Calculated properties

Formula  System  Functional  Remark  Result
the gas-phase dissociative ionization e⁻ + Cu(dmap)2 → Cu(dmap)⁺ + dmap + 2 e⁻  dmap: 1-dimethylamino-2-propoxo  B2GP-PLYP-D3(BJ)//ωB97X-D3(BJ)  not checked against measurements  E_th (thermochemical, 0 K) 10.94 eV
reaction Mo((CH3)3CN)* → Mo(CH3C(CH2)(CH3)N)* + H* on Mo(110)  -  RPBE//rev-vdW-DF2  a bond is so stretched that an adsorbate may be little more than its pieces; a ligand is bound by another atom than usual; the barrier may be too low, as DFT didn't follow the whole path  activation barrier relative to the adsorbed reactant 0.82 eV